Calculated properties

The reaction Ge (second layer) + Si (top layer) → Ge (top layer) + Si (second layer) (direct exchange between the top two layers; the two bonded atoms swap places directly, with no adatom or vacancy to help) on chlorine-covered silicon (001) 2×1 surface (A = 2.36 nm² per surface cell) was studied in transition-state theory on rev-vdW-DF2//r²SCAN+rVV10 (remark: not checked against measurements), where its log10 k (k in s⁻¹) at 400 °C equals -10.4, its log10 k (k in s⁻¹) at 600 °C equals -4.9, its log10 k (k in s⁻¹) at 800 °C equals -1.5 and its log10 k (k in s⁻¹) at 1000 °C equals 0.9.